First-principles data

monoclinic HfO₂, point defect Au_Hf, net spin 0 μB at charge -3 and 1 μB at charge -4
functional: DD-r2SCAN
remark: it has rearranged away from the named sites; one charge is never the lowest (negative U); from an extrapolated curve; such barriers missed their lab check, and real ones can be far lower
Marcus barrier for electron capture in charge state -3: 0.17 eV